Computed values

According to r2SCAN ΔSCF on r2SCAN+rVV10 geometries, a C atom (bonded to 3 H and C) of intact adsorbed RuCpEt(CO)2 on bare Ru(0001) surface (adsorbate coverage of 0.99 per nm²) (remark: not checked against measurements; at best metastable, as a reacted form is lower; the hole is probably overscreened in this small cell; a charge-transfer final state, so the main line may lie higher) has a core-level C 1s binding-energy shift (relative to C bonded to 3 H and C in gaseous RuCpEt(CO)2, after adding the adsorbate-free surface's work function) of -0.55 eV and a final-state (screening) part of the C 1s shift (relative to C bonded to 3 H and C in gaseous RuCpEt(CO)2, after adding the adsorbate-free surface's work function) of -1.53 eV.
According to HSE06 ΔSCF on r2SCAN+rVV10 geometries, a C atom (bonded to 2 H, N and C) of intact adsorbed HNEtMe on clean Si(100)-p(2×2) with buckled dimers (adsorbate coverage of 0.85 per nm²) (remark: not checked against measurements) has a core-level C 1s binding-energy shift (relative to C bonded to 2 H, N and C in gaseous HNEtMe) of 0.17 eV.
At the PBEsol ΔSCF on r2SCAN+rVV10 geometries level, a C atom (in C2H6N; bonded to 3 H and N, and to Ru of the surface) of reacted Sn(NMe2)4 (split into C6H18N3Sn (on Al and Ru) and C2H6N (on Al and Ru)) on bare, unpassivated (110) RuAl (adsorbate coverage of 1.00 per nm²) (remark: not checked against measurements; other products may be lower) shows a core-level C 1s binding-energy shift (relative to C bonded to 3 H and N in gaseous Sn(NMe2)4, after adding the adsorbate-free surface's work function) of -0.83 eV.
At the r2SCAN ΔSCF level, 4H-SiC [P63mc] (4H polytype, atom: C with 4 Si at 1.88 to 1.90 Å) (remark: such values missed their lab check) shows a core-level C 1s binding-energy shift (relative to the mean over C's sites in the perfect crystal) of -0.03 eV.
According to HSE06 ΔSCF on r2SCAN+rVV10 geometries, a C atom (bonded to 3 H and N; one of 10 alike) of intact adsorbed Ta(NMe2)5 on amorphous InGaZnO4 surface with OH at an areal density of 6.9 nm⁻² (adsorbate coverage of 0.86 per nm²) (remark: not checked against measurements; one small patch, and a learned potential made the glass; the surface is metastable, as it has a lower form; at best metastable, as a reacted form is lower) has a core-level C 1s binding-energy shift (relative to C bonded to 3 H and N in gaseous Ta(NMe2)5) of -0.95 eV.
At the r2SCAN ΔSCF on r2SCAN+rVV10 geometries level, a C atom (in C5H5Co; bonded to H, 2 C and Co; one of 5 alike) of the adsorbed product of the step Co(C5H5)(CO)* → Co(C5H5)* + CO* (earlier: CoCp(CO)2 dissociates at its bond to CO) on bare Mo(110) surface (adsorbate coverage of 0.89 per nm²) (remark: not checked against measurements; the product may have lower forms) shows a core-level C 1s binding-energy shift (relative to C bonded to H, 2 C and Co in gaseous CoCp(CO)2, after adding the adsorbate-free surface's work function) of -1.90 eV, an initial-state part of the C 1s shift (relative to C bonded to H, 2 C and Co in gaseous CoCp(CO)2, after adding the adsorbate-free surface's work function) of 0.33 eV and a final-state (screening) part of the C 1s shift (relative to C bonded to H, 2 C and Co in gaseous CoCp(CO)2, after adding the adsorbate-free surface's work function) of -2.23 eV.
According to PBEsol ΔSCF on r2SCAN+rVV10 geometries, a C atom (bonded to 2 N, and to Cu of the surface) of intact adsorbed 1,3-dimethylimidazol-2-ylidene on bare Cu(111) (coverage 1.14 per nm²) (remark: not checked against measurements) has a core-level C 1s binding-energy shift (relative to C bonded to 2 N in gaseous IMe, after adding the adsorbate-free surface's work function) of 0.56 eV.
At the PBEsol ΔSCF on HSE06 geometries level, a C atom (bonded to 2 H at 1.08 to 1.09 Å and 2 C at 1.60 Å; bonded to the added H; 0.6 Å into the 4H-SiC from the interface at the Si face (0001) of 4H-SiC) at a regular C-C bond with added H (charge -1; 0.5 Å into the 4H-SiC from the interface at the Si face (0001) of 4H-SiC) in a stack of SiO2 on the polar planes of SiC (4H polytype, model 4) (remark: atoms' shifts narrowly missed their lab check; one small model of the interface; the named bond stays whole, and another breaks) shows a core-level C 1s binding-energy shift (relative to the mean line inside the 4H-SiC without the defect) of 0.83 eV, an initial-state part of the C 1s shift (relative to the mean line inside the 4H-SiC without the defect) of 0.18 eV and a final-state (screening) part of the C 1s shift (relative to the mean line inside the 4H-SiC without the defect) of 0.65 eV.